At the AM05 level, L11 PtAg (R-3m, #166) shows a density of states N(E) averaged over approximately EF ± 0.2 eV of 0.407 states/eV per atom and a mean Fermi speed of 8.360 10⁵ m/s.
According to rVV10, ordered PtSe1.2Te0.8 (P3m1, #156) (+2.25% uniaxial deformation along [11-20], cell otherwise fixed) (remark: without LO-TO splitting) has a highest optical phonon frequency at Γ of 188 cm⁻¹.
According to HSE06, BaCaGe4O10 (P1) has a computed direct gap Eg,dir of 4.280 eV.
At the PBEsol level, AgSbSn (Pmc21, #26) shows a volume per atom of 23.9 A^3/atom.
According to HSE06, LaLuCu2O2Te2 (P4mm, #99) has a K0 of 75 GPa.
At the PET-OMAD-S (machine-learned potential) level, Y3PdHg2 (P-3m1, #164) shows a C44 of 25.37 GPa, a Hill-averaged Poisson ratio of 0.343, a longitudinal acoustic velocity (polycrystalline average) of 3.496 km/s, a polycrystalline transverse sound velocity of 1.710 km/s and a θD^el of 200.4 K.
According to HSE06, AgCl3 (R-3m) has a computed VBM–CBM gap of 2.23 eV.
At the HISS level, AgAuCdGeTe4 (I-4, #82) shows a volume per atom of 31.6 A^3/atom.
According to r2SCAN+D3(BJ)-ATM, Al6PAs5 (C222, #21) has a volume per atom of 22.2 A^3/atom.
According to LAK, CaMg2H6 (P4/mmm) has a formation energy of -0.40 eV atom⁻¹.
At the MS0 level, AlWN3 (P21/m, #11) shows a formation energy of -0.54 eV atom⁻¹.
According to r²SCAN, Na2SnGeCl6 (R3) (remark: without LO-TO splitting) has a highest optical phonon frequency at Γ of 295 cm⁻¹.
According to HSE06, SrGeNb2O8 (C2/m, #12) has a computed VBM–CBM gap of 5.52 eV.
According to LDA, PbSiS4 (I-4, #82) (remark: doubtful: it relaxed to a cell whose proportions differ from the given one's by over 8%; without LO-TO splitting) has a highest optical phonon frequency at Γ of 529 cm⁻¹.
According to PBEsol, Ta3GaB3 (Imm2) has a density of states N(E) averaged over approximately EF ± 0.4 eV of 0.366 states/eV per atom, a Voigt–Reuss–Hill shear modulus of 105.3 GPa, a VRH Young's modulus of 266.9 GPa, a highest Γ-point phonon frequency of the simulation cell of 703.0 cm⁻¹, a Hill-averaged Poisson ratio of 0.268 and a longitudinal acoustic velocity (polycrystalline average) of 5.108 km/s.
According to MS-PBEl, CsCuSe (Cmcm, #63) (remark: doubtful) has a reciprocal of the direction-averaged inverse hole effective mass of 1.673 m₀.